| formula | case | method | remark | energy of the transition state relative to the gas-phase reactant [eV] |
|---|---|---|---|---|
| (CH₃)₂NNH₂(a) → CH₃N(CH₂)NH₂(a) + H(a) on the Ru(0001) surface with a preadsorbed oxygen density of 9.8 atoms/nm² | supercell area of 1.02 nm² | r2SCAN+rVV10//rev-vdW-DF2 | the same calculation in rev-vdW-DF2 missed its lab check on clean surfaces' barriers; any barrier to entering the layer is left out | -1.13 |